First-principles data

| compound | space group | system | functional | remark | formation energy [eV/atom] | experiment |
|---|---|---|---|---|---|---|
| InAg₃Mg₂ | P3̄m1, #164 | - | MACE-MPA-0 (machine-learned potential) | - | -0.2 | - |
| SnMg₂GeO₆ | Amm2, #38 | 2/2 SL | MACE-MPA-0+D3(BJ) (machine-learned potential) | - | -2.2 | - |
| CrN | Pnma, #62 | - | LAK | doubtful: it includes the strain energy of another functional's geometry | -0.3 | CrN (cubic, Fm-3m): formation enthalpy -124 kJ/mol, or -0.643 eV/atom |
| Ti2CdAu | P4mm | 1 + 1 superlattice | rMS-RPBEl | doubtful: it includes the strain energy of another functional's geometry | -0.3 | - |